* ZB Ga0.75Sc0.25N containing 12.5% indium (cation basis), zero external stress, random alloy modelled by one Ga30Sc12In6N48 SQS: r2SCAN+rVV10 effective coordination number of Ga 4.0, mean bond length of Ga 1.964 Å, effective coordination number of Sc 4.0, mean bond length of Sc 2.074 Å, effective coordination number of In 4.0, mean bond length of In 2.134 Å
* amorphous oxide with a metal composition of In:Ga:Zn = 1:2:1, O atom (of a hydroxyl; neighbours Ga at 1.85 Å (which has 4 O), In at 2.11 Å (6 O); H at 1.003 Å; 1.0 Å from the defect) at interstitial H (charge +1; as a hydroxyl; nearest metals Ga at 2.5 Å, Ga at 2.5 Å, In at 2.6 Å, Ga at 2.9 Å and Ga at 3.3 Å): r2SCAN with a full core hole (remark: such values missed their lab check; a learned potential made the glass) shift of the onset of the O K-edge absorption (relative to the same atom without the defect) 2.42 eV, shift of the centroid of the O K-edge absorption (relative to the same atom without the defect) 1.59 eV
* 3C-SiC, interstitial H (H_i), 3C polytype, charge 0, spin 1/2, about Cs symmetry, nucleus: C with 4 Si at 1.89 Å, 6.11 Å from the atom with the most spin, mean of 3 alike: HSE06 (remark: this charge is never the stable one; the cell is far too small for this state) isotropic ¹³C hyperfine coupling a 12.5 MHz, axial ¹³C hyperfine coupling b (A∥ = a + 2b) 0.02 MHz, net spin on the atom (in its Voronoi cell) 0.002 electrons, net s spin on the atom (in its PAW sphere) 0.002 electrons
* gas-phase DEA reaction MoH(CO)3 + e⁻ → Mo(CO)3⁻ + H: CCSD(T)//ωB97X-D3(BJ) (remark: not checked against measurements) thermochemical threshold energy at 0 K 0.30 eV